compound & space group & case & method & remark & result \\
\hline
α-cristobalite SiO2(101) with 4.9 single silanols per nm² & - & etch step (*CH2)SiF3 + HF(g) + NH3(g) → *CH3 + NH3(g) + SiF4(g) (HF breaking the last Si-C back bond, with NH3 as the proton's relay), 1.63 nm² cell & RPBE//r2SCAN+rVV10 & r2SCAN+rVV10 missed its lab check on barriers; a barrierless path may exist; a higher saddle may lie on the way; a proton is already shared or passed in the adsorbed state; the saddle covers only a later part of the step & reaction barrier measured from the adsorbed initial state 1.55 eV \\
V_O with NH added near the interface between amorphous Al$_2$O$_3$ and β-Ga$_2$O$_3$($\bar{2}$01) & - & in the amorphous Al$_2$O$_3$, 1.1 Å away from interface 1 & HSE & one site in one model; the passivant doesn't stay bonded at the defect & total spin magnetic moment (q = +6) 0.00 μ_B \\
bond scission of adsorbed CHCCHCHCCH$_2$C that gives CCH$_2$CCHCHCC* and H* on iridium (100) & - & - & optB88-vdW//rev-vdW-DF2 & not checked against measurements & reaction energy at infinite separation of the adsorbed species 0.33 eV \\
reaction Cu(P(CH3)3)(acac)* → Cu(CH3C(O)CHC(CH2)O)(P(CH3)3)* + H* on Al-terminated θ-CuAl2(001) precovered with 16.4 H per nm² & - & 1.83 nm² cell, acac: acetylacetonate & harmonic transition-state theory on optB88-vdW//rev-vdW-DF2 & the same calculation in rev-vdW-DF2 missed its lab check on clean surfaces' barriers; the surface itself rearranges; the layer rearranges into a higher form than its reference, and a lower one may exist; may include a further rebuilding of the surface; a lower path, on which other bonds change too, may exist; may be too fast, as any rise to the separated fragments isn't counted & log10 of the reactive uptake coefficient at 300 °C, excluding site blocking by the layer -7.6 \\
rutile GeO2 & P42/mnm & Si on Ge's site next to a vacancy of Ge, charge -3, spin 1/2, about C1 symmetry, nucleus: Ge with 6 O at 1.74 to 1.95 Å, 1.93 Å from the atom with the most spin & HSE & - & ⁷³Ge quadrupolar coupling constant 42.0 MHz; quadrupolar asymmetry parameter η$_Q$ 0.10; spin density integrated over the atom's Voronoi cell -0.006 electrons; integrated s spin density inside the atomic PAW sphere -0.003 electrons; p-orbital spin population in the atom's PAW sphere -0.007 electrons; atomic d spin population ρ$_d$ (PAW sphere) -0.001 electrons \\
the reaction MoO2I2* → MoOI2* + O* on Mo(321) precovered with 12.6 NH per nm² & - & 1.11 nm² cell & RPBE//rev-vdW-DF2 & it may split as it lands; the barrier may be too high, as the path starts above the reactants' lowest state; the layer rearranges into a higher form than its reference, and a lower one may exist & transition-state energy relative to the adsorbed reactant 1.30 eV \\
H-terminated 4H-SiC(0001) (one H per surface Si atom) & - & etch step (*C)Si(OH)3 + H2O(g) → *CH + Si(OH)4(g) (H2O breaking the last Si-C back bond; once the site has reacted with 2 H2O), simulation cell of 0.98 nm² & HSE06-D3(BJ)//r2SCAN+rVV10 with a ωB97M-V cluster correction & not checked against measurements; may include the relief of strain in an etched pit; on the hexagonally stacked one of this polytype's two terraces & overall reaction energy (isolated reactants to isolated products) -2.74 eV; adsorbed product complex energy with respect to the isolated reactants -3.32 eV; energy required to desorb the volatile reaction product 0.58 eV \\
(100) TiO$_2$/SnO$_2$ SL (anatase) & - & 2 and 2 cation planes in turn, stress-free, space group Pmna, the ideal anatase cell's axes, single domain at 0 K and fixed strain & LDA & the same calculation in r2SCAN+rVV10 missed its lab check & ε$_r$ (E ⊥ layers, between ±1 MV/cm) 17.5; electric-field-induced polarisation along the stacking direction at 1 MV/cm 1.46 μC/cm²; energy-storage density W at E = 1 MV/cm (E ⊥ layers) 0.73 J/cm³ \\
wurtzite AlN & P63mc & Zr on Al's site, charge -1, spin 1, about C3v symmetry, nucleus: Al with 4 N at 1.86 to 1.93 Å, 2.84 Å from the atom with the most spin, mean of 3 alike & r2SCAN on HSE06 geometries & the isotropic part lacks core polarization & isotropic component of the aluminum-27 hyperfine interaction 1.94 MHz; b(²⁷Al) = (A$_∥$ − A$_{iso}$)/2 0.73 MHz \\
the reaction CH3OH* → CH3* + OH* on Ru(0001) precovered with 2.9 PF3 per nm² & - & 1.02 nm² cell & optB88-vdW//rev-vdW-DF2 & not checked against measurements & reaction energy at infinite separation of the adsorbed species -0.66 eV \\
a single Pt adatom on graphene under 1.5% of biaxial tension & - & - & transition-state theory on PBEsol with r2SCAN+rVV10's prefactor & the same calculation in r2SCAN+rVV10 missed its lab check on barriers; only a scale, as the barrier is under 3 kT & k$_{hop}$ per path along the easiest direction (T = 400 °C) 1.4e+11 s⁻¹ \\
amorphous Mo36Si24O40 & - & melt-quenched & r2SCAN on PBEsol geometries & its elements have begun to separate, so it may depend on the cell's size; a learned potential made the glass & rough Mo-derived fraction of the atom-projected DOS at the Fermi level 93 %; rough Si-derived fraction of the atom-projected DOS at the Fermi level 3 %; rough O-derived fraction of the atom-projected DOS at the Fermi level 5 % \\